First-principles data

With PET-OMat-S (machine-learned potential), we obtain for MnV2Te4 in Cm, #8 (remark: doubtful: it relaxed to a cell whose proportions differ from the given one's by over 8%) an incompressibility of 41 GPa. With rVV10, we obtain for Ga2As2Se3Te3 in P2/m (on the lattice of Ga2Sb2Se3Te3) an incompressibility of 20 GPa. Calculations on Sr2PdLiAs2 in Pmmn, #59 with MACE-MPA-0 (machine-learned potential) yield an incompressibility of 49 GPa. With PBEsol, we obtain for Lu2NBi in P4/nmm an incompressibility of 82 GPa. Calculations on FeCoPt in Pnma with EAM (force field) yield an incompressibility of 212 GPa. Calculations on LiIn2S3I in Cm, #8 with PET-OMAD-S (machine-learned potential) yield an incompressibility of 24 GPa. Calculations on Ta2NbGa2 in P4/mbm, #127 with HSE06 yield an incompressibility of 196 GPa. With LDA, we obtain for IrCo6Pt in P-6m2, #187 an incompressibility of 261 GPa.